Simulation summary

| crystal | symmetry | case | theory | remark | result |
|---|---|---|---|---|---|
| LaNiAu2 | Cmcm, no. 63 | (001) face, thickness t = 15.0 Å | r2SCAN+rVV10 | - | work function 4.4 eV |
| Ni6Co5Al | Immm | - | DFT-r2SCAN | - | computed band gap 0.0 eV |
| MoRu2Si | P4/mmm, no. 123 | - | DFT-PBEsol | - | elastic Debye temperature 533.4 K |
| cubic CsMnCl3 | - | neutral Cl vacancy defect (VCl), simulation box of 40 atoms | DFT-r2SCAN | doubtful: the moment doesn't fit the electron count, so bands are partly filled on this k-mesh | net spin moment of the cell 0.771 μB; largest spin moment on one atom 4.467 μB |
| Sn2CN2O | Pccn | - | DD-RSH-CAM | - | computed widest gap near the Fermi level 2.437 eV; computed gap between filled and empty levels 2.437 eV |
| MgSnP | - | (100)-oriented film, ~9 Å thick, indexed on the ordered crystal's axes, outermost Mg replaced by Ca | DFT-r2SCAN | - | computed band gap 0.0 eV |
| Li5ReO6 | C2/m, no. 12 | Pb replacing Li (PbLi) (site 1 of 3), 1 in every 20 substituted | DFT-r2SCAN | doubtful | mean distance from the doped site to its 6 nearest neighbours 2.326 Å |
| Cr4ZnGaS8 | I-4m2, no. 119 | neutral Zn interstitial (Zn_i), 28-atom supercell, referenced to the pure elements | DFT-PBEsol | - | formation energy 2.0 eV |
| TaNb3Cr8 | P-4m2, no. 115 | - | BEEF-vdW | doubtful: it includes the strain energy of another functional's geometry | formation energy 0.0 eV per atom |
| MgYSc4 | P4/mmm, no. 123 | (110) face, thickness t = 9.4 Å | HSE03 | - | work function 2.9 eV |
| CuPd4O8 | R3m | - | DFT-PBEsol | - | computed band gap 0.0 eV |
| SrGa2Al6 | P4/mmm, no. 123 | - | r2SCAN+D3(BJ) | - | density of states within about 0.4 eV of the Fermi level 0.390 states/eV per atom |
| ScInGaAlN4 | Pm | - | DFT (LDA) | - | volume 13 Å³ per atom |
| Zr2Ta3Ir | P63/mmc, no. 194 | - | DFT-PBEsol | - | bulk modulus 191 GPa |
| Ti3Se4 | C2/m, no. 12 | (010) face, thickness t = 8.7 Å | DFT-r2SCAN | - | mean distance to the nearest neighbour 2.482 Å; distance between the film's outermost nuclei 7.865 Å; shortest distance between two atoms 2.392 Å |
| RhPdZnGa | P4mm, no. 99 | neutral antisite Rh on the Pd sublattice (RhPd), 32-atom supercell, referenced to the pure elements | r2SCAN+D3(BJ)-ATM | - | formation energy -0.2 eV |
| Y4Ni3Ga | Pmm2, no. 25 | - | DFT-r2SCAN | - | formation energy -0.5 eV per atom |
| Y6S3Te2Se4 | P1 | - | r2SCAN+D3(BJ) | - | mean distance from Te to its 3 nearest neighbours 3.033 Å |
| Y5IrZn4 | P4/mmm, no. 123 | neutral antisite Ir on the Zn sublattice (IrZn) (14-fold site), 40-atom supercell, referenced to the pure elements | PET-OMAD-S (machine-learned potential) | - | formation energy -1.0 eV |
| WRhPt | I4mm, no. 107 | (110) face, thickness t = 9.7 Å | DFT-PBEsol | - | density of states within about 0.2 eV of the Fermi level 1.022 states/eV per atom |
| Hf5Fe4Zn | P4/mmm, no. 123 | (110) face, thickness t = 4.4 Å | DFT-HSE06 | - | density of states within about 0.2 eV of the Fermi level 0.578 states/eV per atom |
| TiSe | P-6m2 | (11-20) surface, 11.8 Å film | DFT-PBEsol | - | surface energy 1.5 J/m² |
| MgIrRhAl | F-43m | neutral Al vacancy, 32-atom cell | r2SCAN+D3(BJ) | - | density of states within about 0.4 eV of the Fermi level 0.413 states/eV per atom |
| Sr3PdP4 | Immm | Ca substituting for Sr (8-fold site), 1 in 12 | SevenNet-0 (machine-learned potential) | - | substitution energy 0.2 eV |